When interstitial Na at the (3,1) single Shockley stacking fault on the (0001) plane of SiC (space group P63mc, no. 186) (4H polytype, Zhdanov notation read towards the Si face, charge state +1) is calculated with PBEsol on rescaled r2SCAN geometries (VASP) (remark: not checked against measurements; uncertain by about 0.005 eV from the potential step across the fault), the guest–fault segregation energy from the favourable side of the polar fault, lowest site near its centre, negative if bound is 0.007 eV.
When an V atom dissolved interstitially in amorphous NbN (inserted into the largest voids, then relaxed, average over sites) is calculated with PBEsol on r2SCAN geometries (remark: the same calculation in r2SCAN missed its lab check; a learned potential made the glass; the electronic state varies in some hops; the glass settled further at some sites; other atoms move most in some hops; some hops don't start from their lowest state; single hops understate the barrier to diffusion), the minimum migration energy for one hop is 1.84 eV and the saddle-point energy of the lowest-barrier hop relative to bulk V is 1.03 eV.
When La on Hf's site in a stack of monoclinic HfO2(010) between TiN(001) electrodes with 7.5 more O per nm² (5.7 Å from the electrode's outer plane at interface 1, in the monoclinic HfO2, at a site bonded to 7 O, 9.4×10¹³ per cm²) is calculated with r2SCAN (remark: one site in one model; not checked against measurements), the defect formation energy at the Fermi energy of the electrode relative to double-hcp lanthanum and hcp hafnium is 2.22 eV.
We ran PBEsol on the band of the antisymmetric C-H stretch of CH3 bonded to Ga (2 modes per cell) at the reacting site after the step GaMe3 → GaMe2* + Me* on bare Mo(110) surface (simulation cell of 1.1 nm²) (remark: such values missed their lab check in r2SCAN+rVV10; the product may have lower forms) and found that its mean harmonic wavenumber weighted by IR intensity is 3070 cm^-1.
When SiI2OCH(CH3)2 adsorbed on the Si/Ti termination of Ti5Si3(0001) is calculated with rev-vdW-DF2 (remark: the program warned about an electronic state; some starts fell apart, so it may be short-lived), the Si–I bond distance in the adsorbate is 2.57 Å.
When the etch step *GaBr + HBr(g) → *GaBr-Br + H (on 1 P), where Br is shared with Ga (HBr splitting its H-Br bond; once the site has reacted with 1 HBr) on bare GaP(110) (1.25 nm² cell) is calculated with RPBE//r2SCAN+rVV10 (remark: not checked against measurements; the product is barely a minimum), the ΔE from the separated reactants to the product is -0.39 eV.
We ran HSE06 on missing N atom near the interface of a HfO2 film on GaN(0001) (interface 1: Ga-polar GaN(0001) against HfO2, site 1.5 Å into GaN with 4 Ga neighbours) (remark: one site in one model; not converged with the cell's size; this method missed its lab check) and found that its effective Hubbard correlation energy U of the defect at charge -1 is 1.19 eV and its effective Hubbard correlation energy U of the defect at charge -2 is -0.08 eV.
When a surface N atom (bonded to 2 H and Hf, and to Cl of the adsorbate; 0.5 Å above the adsorbate-free surface's top heavy atom) beside intact adsorbed Cl2 on aminated m-HfO2(001) (3.8 μ-NH2 nm⁻², 3.8 μ-OH nm⁻²) (0.95 nm⁻² coverage) is calculated with PBEsol ΔSCF on r2SCAN+rVV10 geometries (remark: its lab check passed, but had no case like this; the surface is metastable, as it has a lower form; at best metastable, as a reacted form is lower; a bond of the surface opens), the N 1s BE (vs. E_vac of the adsorbate-free surface, one-point calibration to experiment) is 402.97 eV.
We ran PBEsol on the band of the antisymmetric deformation of CH3 bonded to C (mixed with the scissor of CH2 bonded to C and N; 13 modes per cell) at the reacting site after the step O-H* + Hf(NEt2)4 → O-Hf(NEt2)3* + HNEt2 on α-cristobalite SiO2(101) with 4.9 single silanols per nm² (1.6 nm² cell) (remark: not checked against measurements; the product may have lower forms; rough, from few k-points) and found that its integrated IR absorption intensity per cell, summed over both in-plane polarisations is 76 km/mol.
When (V_O + N) near the interface of GaN(0001) with overlying Al2O3 (1.1 Å deep in a-Al2O3 on N-face GaN (000-1), interface 2) is calculated with HSE06 (remark: one site in one model; this method missed its lab check), the isotropic 14N hyperfine parameter at the most spin-polarized atom in charge state 0 is 26.5 MHz.
We ran r2SCAN+rVV10//rev-vdW-DF2 on the reaction AlF* + H* → Al* + HF* on Al-terminated Ni2Al3(10-11) (remark: this method puts whole depositions too far uphill) and found that its reaction energy at infinite separation of the adsorbed species is 1.99 eV.
When Cd diffusion by exchange with a vacancy in Rh (space group Fm-3m, no. 225) (substituting for Rh, as a complex with a vacant Rh site) is calculated with r2SCAN (remark: not checked against measurements), the barrier to long-range 3D migration is 1.85 eV, the highest saddle-point energy for solute jumps, relative to the most stable solute–vacancy pair is 0.85 eV and the impurity–vacancy binding energy (positive if attractive) is 0.24 eV.
We ran HSE06 ΔSCF on r2SCAN geometries on a Ga atom (neighbours O at 1.95, 1.95, 1.96 and 1.99 Å; H at 1.69 Å; nearest metal Ga at 2.67 Å; 1.69 Å from the defect) at an O vacancy with one H 2.0 Å away (charge -1; as H on metal; the missing O was bonded to 2 Ga and 2 Zn; the metals nearest to the vacant site are Ga at 1.5 Å, Zn at 1.6 Å, Ga at 2.0 Å, Zn at 2.7 Å and Zn at 2.8 Å) in amorphous oxide of Ga and Zn in the atomic ratio 2:1 (remark: not checked against measurements; a learned potential made the glass; metals trap two of the electrons; without the cell's charged background, about 0.2 eV higher per unit of positive charge) and found that its Ga 2p binding energy relative to the average for gallium in the defect-free film is -0.48 eV.
When the reaction Ir(EtCp)(cod)* → Ir(cod)* + (EtCp)* on Ir(100) (cod: 1,5-cyclooctadiene) is calculated with harmonic transition-state theory on optB88-vdW//rev-vdW-DF2 (remark: the same calculation in rev-vdW-DF2 missed its lab check on barriers; DFT didn't follow the whole path), the log10 of the forward rate constant in s⁻¹ at 200 °C is 10.8, the log10 of the forward rate constant in s⁻¹ at 300 °C is 11.1, the log10 of the forward rate constant in s⁻¹ at 400 °C is 11.4, the log10 kb (s⁻¹ per site, unit coverages) at 300 °C is -23.4 and the log10 of the reactive uptake coefficient per gas-surface collision at T = 300 °C is 0.0.
When polar orthorhombic (Pca21) HfO2 with Ba on 6.25% of the cation sites and W on 6.25% of the cation sites (stress-free cell, one SQS of composition Hf28Ba2W2O64, uniform +P to -P reversal, polar ↔ spacer layers) is calculated with LDA (remark: not checked against measurements), the energy of the switched state relative to the initial state, with the dopant sites unchanged is -8.6 meV per formula unit and the Ps along c (ΔP/2) is 54.7 μC cm⁻².
When the F_O-Zn_Ga associate in monoclinic Ga2O3 (charge-state-specific ground-state geometry) is calculated with HSEsol (remark: not checked against measurements), the P_min (q = 0), lowest principal value of the elastic dipole tensor Pij (P > 0 for expansion) is 2.5 eV, the P2 (q = 0), elastic dipole tensor eigenvalue with P1 ≤ P2 ≤ P3 (positive for expansion) is 3.6 eV and the largest eigenvalue of the defect force-dipole tensor at charge 0 (positive when the defect expands the lattice) is 4.2 eV.